Calculated properties

barium lanthanum fluoride BaLa2F8 (No. 12) | r²SCAN (remark: elastically unstable) | elastic constant (C44) 9.1 GPa | elastic constant (C55) 25.5 GPa | elastic constant (C66) 2.6 GPa | elastic constant (C15) 2.6 GPa | elastic constant (C25) -2.7 GPa | elastic constant (C35) -11.2 GPa